Calculated properties

compound  space group  system  method  remark  result
corundum (alumina)  -  point defect H_i  r2SCAN  -  (-1/+1) transition level above the valence band 4.64 eV
ScBiBa2O6 (311) surface  Fm-3m  half a plane of Bi termination above BaO3, from the bulk band edges  r2SCAN  -  valence band maximum below the vacuum level 5.22 eV
ordered Mg0.75Zn0.25O  P4/mmm  point defect O_i, in the growth that favours it most  r2SCAN with HSE06 band edges  further charges may be stable  formation energy with the Fermi level at midgap 3.54 eV
monoclinic ZrO2  P21/c  Ge on Zr's site next to interstitial F  r2SCAN  Ge_Zr–F_i can rearrange into a lower defect  (-1/0) acceptor level above the valence band 0.94 eV; (-3/-1) transition level above the valence band 3.19 eV
cassiterite (tin dioxide)  -  Zn_Sn-F_O pair  PBE0  -  (0/+1) donor level above the valence band 0.89 eV; (-1/0) acceptor level above the valence band 1.36 eV
hafnium disulfide (100) surface  Fd-3m  HfS2 termination above HfS2, from the bulk band edges  r2SCAN  -  valence band maximum below the vacuum level 6.25 eV
platinum triiodide  C2/c  point defect Te_I, site 8f at 0.14 0.1 0.12  r2SCAN+rVV10 with HSE06 band edges  -  ZPL for capture of a valence-band hole (initial charge state -1) 0.84 eV; Franck–Condon relaxation energy on hole trapping by the -1 charge state 0.09 eV; luminescence band maximum for radiative capture of a hole by the defect with charge -1 0.75 eV; 300 K emission peak width (FWHM) for capture of a VBM hole by the -1 charge state 0.16 eV
Hf2N2S  Immm  point defect V_N  HSE06  -  (-1/0) acceptor level above the valence band 3.02 eV; (-1/0) acceptor level below the conduction band 0.18 eV; (-2/-1) double acceptor level above the valence band 3.15 eV; (-2/-1) double acceptor level below the conduction band 0.05 eV
HgMg2Se3 (101) surface  Cc  HgMg2Se3 termination above HgMg2Se3, from the bulk band edges  r2SCAN+rVV10  -  E_vac − E_CBM 4.44 eV
In0.933B0.067N  P6_3mc  disordered solid solution  r2SCAN  -  average indium–nitrogen nearest-neighbour (NN) separation 2.16 Å; average boron–nitrogen nearest-neighbour (NN) separation 1.80 Å
MoMgN2  P6_3/mmc  point defect C_N, in the growth that favours it most  r2SCAN with HSE06 band edges  -  energy of formation for net charge 0 with the electron chemical potential at the VBM 0.81 eV; energy of formation for net charge -1 with the electron chemical potential at the VBM 0.83 eV
Cu2AgPS4  Pmn2_1  point defect Cu_i  r2SCAN with HSE06 band edges  further charges may be stable  (-1/+1) transition level above the valence band 1.69 eV; (-1/+1) transition level below the conduction band 0.73 eV
monoclinic gallium oxide  -  Li_i-S_O pair  r2SCAN  -  association energy for (S_O–Li_i)^+3 formed from S_O^+2 + Li_i^+1 (positive = bound) -0.47 eV; association energy for (S_O–Li_i)^+1 formed from S_O^0 + Li_i^+1 (positive = bound) 0.03 eV
V3IrO9  C2/c  point defect N_O, site 8f at 0.1 0.39 0.91, in the growth that favours it most  r2SCAN with HSE06 band edges  -  formation energy with the Fermi level at midgap 3.30 eV
Ir2BaSi9 (010) surface  C2/c  half a plane of Si termination above Ba  r2SCAN  -  mean in-plane tensile surface stress 0.8 N/m
Ba3InB3O9  R-3  neutral point defect V_In, site 3b at 0 0 0.5, In-rich  r2SCAN  -  defect formation energy without geometry optimisation 9.46 eV; ΔM_net 3 μB